First-principles data

Q: What does HSE06 give for an InP(110) [F-43m]/Ge(110) [Fd-3m] stack (remark: this method missed its lab check)?
A: The conduction band offset ΔEc (positive if lower in Ge) is -0.18 eV.
In the lab, the interface of Ge with InP shows a conduction band offset of 0.04 eV (in size, (110) face, amorphous Ge overlayer, photoemission).

Task: estimate the r2SCAN+rVV10 with dielectric-dependent hybrid r2SCAN band edges result for F-43m AlSb(110) on I-42d CuGaTe2(110) (remark: this method missed its lab check).
Answer: conduction band offset ΔEc (positive if lower in CuGaTe₂) 0.47 eV